formula  case  method  remark  log10(R_Ru(0001)/R_SiOCH) for uptake at 150 °C
bare Ru(0001) vs. methylated a-SiO2 as a SiOCH model (2.8 nm⁻² Si-CH3, 1.4 nm⁻² OH)  initial uptake of tricarbonyl(trimethylenemethane)ruthenium after the inhibitor acetylacetone (enol) (100 Pa; a full layer wherever it stays), precursor at 10 Pa  transition-state theory on rev-vdW-DF2//r2SCAN+rVV10 (no better than guessing on published processes)  this method missed its lab check on sticking probabilities; first steps on ideal surfaces, not a film's selectivity; one patch of a glass that a learned potential made; the slab may have a lower form; this approach missed its lab check on selectivity; uptake on Ru(0001) is rough; uptake on SiOCH may be too low  -0.1